DFT results

r²SCAN gives Al_Si in Pd₃Mg₂Si (space group R-3m) (1/4 substitution) a lattice constant a of 5.436 Å, a lattice constant c of 11.31 Å, a mean distance from the doped site to its 6 nearest neighbours of 2.495 Å and a change in volume per atom of 0.783 %.

r²SCAN predicts that Sn_V in B2 RuV (space group Pm-3m) (1/16 substitution) has a lattice constant a of 3.002 Å, a mean distance from the doped site to its 8 nearest neighbours of 2.682 Å and a change in volume per atom of 1.570 %.

r²SCAN predicts that NiPdGe (space group P4/nmm) has a lattice constant a of 3.610 Å and a lattice constant c of 6.215 Å. In the lab, it shows a = 3.595, c = 6.272 Å (PbFCl type, X-ray diffraction).

r²SCAN predicts that Nb substituting for Mo (8-fold site) in TaMo4 (space group I4/mmm) (1 in 20) has a lattice constant a of 3.178 Å, a lattice constant c of 15.97 Å, a mean distance from the doped site to its 8 nearest neighbours of 2.760 Å and a change in volume per atom of 0.484 %.

r²SCAN predicts that Ba_Ca (14-fold site) in In₂Au₃PdCa₂ (space group P3m1) (1/8 substitution) has a lattice constant a of 4.714 Å, a lattice constant c of 9.303 Å, a mean distance from the doped site to its 14 nearest neighbours of 3.383 Å and a change in volume per atom of 2.744 %.

r²SCAN gives NbCaGe (space group I4/mmm) a lattice constant a of 4.029 Å, a lattice constant c of 16.20 Å, a density of 5.193 g/cm³, a mean distance to the nearest neighbour of 2.858 Å and a mean distance from Ge to its 9 nearest neighbours of 2.939 Å.

HSE06 predicts that Se_Si in rutile-type SiO₂ (with 6.25% selenium) has a lattice constant a of 4.213 Å, a lattice constant c of 2.694 Å, a mean distance from the doped site to its 6 nearest neighbours of 1.947 Å and a change in volume per atom of 2.790 %.

r²SCAN gives FeCo2Ni4 (space group Cm) a lattice constant a of 4.276 Å, a lattice constant b of 2.467 Å, a lattice constant c of 14.33 Å, a density of 9.016 g/cm³, a mean distance to the nearest neighbour of 2.466 Å and a mean distance from Fe to its 12 nearest neighbours of 2.486 Å.

r²SCAN gives B_Al (site 2 of 3) in Al₅InN₄As₂ (space group R3) (1/10 substitution) a lattice constant a of 5.946 Å, a lattice constant c of 18.33 Å, a mean distance from the doped site to its 3 nearest neighbours of 1.554 Å and a change in volume per atom of -1.823 %.

r²SCAN predicts that Cu_Ga in TlSe-type GaInTe₂ (space group I4/mcm) (1/8 substitution) has a lattice constant a of 8.345 Å, a lattice constant c of 6.847 Å, a mean distance from the doped site to its 4 nearest neighbours of 2.658 Å and a change in volume per atom of -3.763 %.

r²SCAN+rVV10 predicts that N_O (site 1 of 3) in Mn₃TeO₈ (space group C2/m) (with 6.25% nitrogen) (remark: not the ground state) has a lattice constant a of 9.250 Å, a lattice constant b of 5.872 Å, a lattice constant c of 4.627 Å, a mean distance from the doped site to its 3 nearest neighbours of 1.915 Å and a change in volume per atom of 0.831 %.

PBEsol gives Os_Fe in Co₇Fe₂Sc₃ (space group R-3m) (1/6 substitution) a lattice constant a of 4.781 Å, a lattice constant c of 23.21 Å, a mean distance from the doped site to its 6 nearest neighbours of 2.420 Å and a change in volume per atom of -0.308 %.

r²SCAN gives Si_C (next to 6 Cr) in GaCrTaC (space group P-3m1) (1/8 substitution) (remark: doubtful: the cells may be in different spin or electronic states, so their differences needn't come from the stated change) a lattice constant a of 3.081 Å, a lattice constant c of 13.12 Å, a mean distance from the doped site to its 6 nearest neighbours of 2.284 Å and a change in volume per atom of 6.831 %.

r²SCAN predicts that Cr_V in V₂BaP₂ (space group I4/mmm) (1/10 substitution) has a lattice constant a of 3.795 Å, a lattice constant c of 13.62 Å, a mean distance from the doped site to its 8 nearest neighbours of 2.509 Å and a change in volume per atom of -0.699 %.

r²SCAN+D3(BJ) gives Al substituting for Sn (site 1 of 2) in Zr2TiSn2Se10 (space group P3m1) (1 in 6) a lattice constant a of 3.751 Å, a lattice constant c of 30.25 Å, a mean distance from the doped site to its 6 nearest neighbours of 2.573 Å and a change in volume per atom of -2.305 %.

r²SCAN gives Sr_Ca (3-fold site) in AuPt₅Ca₈ (space group I-4) (1/16 substitution) a lattice constant a of 8.815 Å, a lattice constant c of 8.794 Å, a mean distance from the doped site to its 3 nearest neighbours of 2.980 Å and a change in volume per atom of 1.170 %.